- trigonal HfNbS₆Sn in P3m1, Hf-site Ti, 1 in 4: PBE+D3(BJ) substitution energy 0.84 eV
- rocksalt CHf in Fm-3m, C-site S, 1 in 27: DFT (PBE) substitution energy -0.66 eV
- trigonal GePd₂ in P31m, Ge-site Si (site 1 of 2), 1 in 9: PET-MAD-S 1.6 (machine-learned potential) substitution energy -0.42 eV
- trigonal Ag₃Al₆Co in P3m1, Al-site Cd (next to 1 Co), 1 in 18: optB88-vdW (remark: doubtful: it includes the strain energy of another functional's geometry) substitution energy 0.24 eV